When a loss peak (mostly the O-H stretch of hydrogen-bonded OH bonded to Hf and Si) in the infrared difference spectrum (after less before, reacting groups only, field normal to the surface, 20 cm-1 line width) of the step O-HfBr3* + H2S → O-HfBr2(SH)* + HBr (earlier: HfBr4 binds at O-H and loses Br as HBr) on (101)-oriented alpha-cristobalite SiO$_2$ with 4.9 Q3 Si-OH surface sites per nm² (1.6 nm² cell) is calculated with r²SCAN+rVV10 (remark: such values missed their lab check in r2SCAN+rVV10; the product may have lower forms), the harmonic wavenumber is 3511 cm^-1.